{"compound": "Ba2SrCaCu", "space_group": "P4/mmm", "method": "vdW-DF-cx", "enthalpy of formation [eV per atom]": 0.11}
{"compound": "ordered Mg0.25Cd0.75S0.5Se0.5", "space_group": "R3m", "method": "HSE06", "remark": "without LO-TO splitting", "highest Γ-point phonon frequency [cm^-1]": 360}